Simulation summary

PBE+SOC gives TaNbFe4In2 in R-3m (under biaxial strain of +2.4% in the (0001) plane) (remark: doubtful) a N(E) within ~0.2 eV of E_F of 0.223 states/eV per atom.
DFT (PBE) predicts that Zr3Fe4Sb2 in P-62m (uniaxial strain ∥ [11-20]: +4.5%) (remark: doubtful: the average over energy may be far from the value at the Fermi level itself, and can even change the other way) has a N(E) within ~0.2 eV of E_F of 0.809 states/eV per atom.